## Cd4ZnSe3STe (C2)
GGA-PBEsol results
volume: 27 Å³/atom